crystal & space group & case & theory & atomic volume [A^3/atom] \\
\hline
BaHfAs2O8 & C2/m & at 8 GPa & SevenNet-0 (machine-learned potential) & 14.1 \\